| formula | space group | case | method | volume [A^3/atom] |
|---|---|---|---|---|
| rhombohedral Cu2HfGeO6 | R3, no. 146 | pressure: 4 GPa | PET-OMAD-S (machine-learned potential) | 10.1 |
| rhombohedral Y3InN4 | R-3m, no. 166 | - | AM05 | 13.8 |